DFT results

In3Sc5N8 [#156], lattice fixed to that of In3Ga5N8 by DFT-HSE06 → calculated bandgap energy 2.3 eV
ZrSe2 [#141] by GFN1-xTB (tight binding) → V/N 26 Å³ per atom
InGaAlAs3 [#156], lattice fixed to that of InGaAlSb3 by PET-MAD-S 1.6 (machine-learned potential) → elastic stiffness c44 25.15 GPa, ν (Hill average) 0.046, polycrystalline longitudinal sound velocity 3.792 km/s, transverse sound velocity vt of the polycrystalline aggregate 2.616 km/s, Debye temperature ΘD from the average sound velocity 269.5 K
Mo4FeNiB4 [#12] by revPBE → V/N 10 Å³ per atom